Task: estimate the r²SCAN+rVV10 result for the reaction Si-N + HCl → Si-Cl + H-N of one molecule with one Si-N bond in hydrogenated amorphous SiCN with 39 atomic percent hydrogen (simulated as Si₃₆N₂₂C₂₈H₅₄) (at one 1.79 Å bond picked for a low product and as typical, with the attacked Si bonded to 4 N, and the leaving N to 3 Si at angles of 112° and 127° to the bond, in the product) (remark: the glass is a bond-switching model).
Answer: net atomic charge on the attacked Si (Bader) 3.08 e, Bader charge of the leaving nitrogen -2.04 e, net atomic charge of the molecule's Cl from Bader analysis -0.78 e and AIM charge on the hydrogen atom being transferred 0.47 e

Task: estimate the r²SCAN+rVV10 result for the reaction Si-CH3 + NH3 → Si-NH2 + CH4 of one molecule with one Si-CH3 bond in hydrogenated amorphous silicon carbide (a-SiC:H, 42 at.% H, Si₄₀C₄₄H₆₀ cell) (at one 1.88 Å bond picked as typical, with the attacked Si bonded to 4 C, and the leaving C to 3 H and 1 Si at angles of 106°, 108° and 120° to the bond, in the product) (remark: the glass is a bond-switching model).
Answer: net atomic charge on the attacked Si (Bader) 2.89 e and net atomic charge of the molecule's N from Bader analysis -1.63 e

Q: What does r²SCAN+rVV10 give for the reaction Si-C + NH3 → Si-NH2 + H-C of one molecule with one Si-C bond in SiCO glass without hydrogen (carbon content 9 at.%, represented by Si₄₂C₁₀O₆₄) (at one 1.94 Å bond picked for a low transition state, with the attacked Si bonded to 3 O and 1 C, and the leaving C to 4 Si at angles of 106°, 110° and 114° to the bond, with the molecule beside it, before it reacts) (remark: the glass is a bond-switching model)?
A: The net atomic charge on the attacked Si (Bader) is 3.08 e, the Bader charge of the leaving carbon is -2.71 e, the net atomic charge of the molecule's N from Bader analysis is -1.31 e and the AIM charge on the hydrogen atom being transferred is 0.47 e.

Task: estimate the r²SCAN+rVV10 result for the reaction Si-O + HF → Si-F + H-O of one molecule with one Si-O bond in low-density amorphous SiO₂ (at one 1.63 Å bond picked for a low product, with the attacked Si bonded to 4 O, and the leaving O to 2 Si at an angle of 160° to the bond, with the molecule beside it, before it reacts) (remark: the glass is a bond-switching model).
Answer: net atomic charge on the attacked Si (Bader) 3.26 e, Bader charge of the leaving oxygen -1.63 e, net atomic charge of the molecule's F from Bader analysis -0.79 e and AIM charge on the hydrogen atom being transferred 0.76 e